First-principles data

gamma-GaSe (R3m), +2% biaxial strain in the (0001) plane / PBE+D3(BJ) / cell length a 3.855 Å / lattice parameter c 23.47 Å / density ρ 4.904 g/cm^3 / mean NN distance 2.479 Å / shortest Ga–X distance (X in the first shell) 2.454 Å / longest Ga–neighbour distance in the first coordination sphere 2.504 Å; vs measured: unstrained GaSe (hexagonal, P63/mmc): density = 5.03 g/cm³; unstrained GaSe (γ (3R), R3m): a = 3.755, c = 23.91 Å
TaSbO5 (I4mm) / GGA-PBE / lowest q = 0 optical phonon frequency ν_opt (minus sign if imaginary) -160.6 1/cm
ordered Hf0.5Zr0.5O2 (I4_1/a) / GGA-PBE / average volume per atom 11.4 Å3/atom
PrAlSn (I4_1md), -3% biaxial strain in the (001) plane / GGA-PBE / cell length a 4.326 Å / lattice parameter c 16.36 Å / density ρ 6.217 g/cm^3 / mean NN distance 2.845 Å / shortest Al–X distance (X in the first shell) 2.603 Å / longest Al–neighbour distance in the first coordination sphere 2.642 Å
ordered Sn0.5Ge0.5O2 (Pmn2_1), -1% biaxial strain in the (010) plane / GGA-PBE / average volume per atom 11.1 Å3/atom
VB2 (vanadium diboride) (P6_3/mmc) / GGA-PBE / calculated band gap 0.00 eV; vs measured: VB2 (phase not stated): band gap = 0 eV (metallic, no gap)
InGa3Al2N6 (P-4m2), -0.75% biaxial strain in the (110) plane / GGA-PBE / strain energy 1.016 meV atom⁻¹ / mean in-plane stress σ_∥ (positive = tensile) -1.830 GPa
InGa3Se3S (P3m1) / r²SCAN+rVV10 / average volume per atom 24.9 Å3/atom
InB2N3 (Cmc2_1) / PET-OMAD-S (machine-learned potential) / lowest q = 0 optical phonon frequency ν_opt (minus sign if imaginary) 94.19 1/cm
MgGeSi2O6 (R3) / PBE+U / calculated direct gap E_g,dir 3.660 eV
HfZr2SnO8 (C222) / GGA-PBEsol / ΔE_f -3.04 eV per atom
ordered In0.75Ga0.25N (P3m1) / PET-OMat-S (machine-learned potential) / average volume per atom 15.0 Å3/atom
YNiC2 (Amm2), -2% biaxial strain in the (001) plane / r²SCAN / mean density of states in a window of roughly ±0.2 eV centred on E_F 0.309 states/eV per atom / mean Fermi speed 3.671 10⁵ m/s / strain energy 9.462 meV atom⁻¹ / mean in-plane stress σ_∥ (positive = tensile) -6.360 GPa
CuPt-type GaAs0.5Sb0.5 / GGA-PBEsol / average volume per atom 25.6 Å3/atom
TiMoN (I-4m2), +2% uniaxial strain along [001] / GGA-PBEsol / mean density of states in a window of roughly ±0.2 eV centred on E_F 0.617 states/eV per atom / strain energy 2.834 meV atom⁻¹ / σ (uniaxial, tension positive) 3.473 GPa
MnFe2Ni3 (P2/m), -2.25% biaxial strain in the (001) plane / LDA / magnetization M 1.17 μ_B/atom